Simulation summary

Task: estimate the the study of doping limits (r2SCAN+rVV10, against HSE06's band edges) result for Rb2SrBr4 (Pbam, No. 55).
Answer: upper limit of the Fermi level under n-type doping, measured down from the CBM -0.10 eV and p-type doping limit above the VBM 0.93 eV

Q: What does r2SCAN+rVV10 give for Bi4InSe7 (P3m1)?
A: The ΔH_f is -0.5 eV per atom.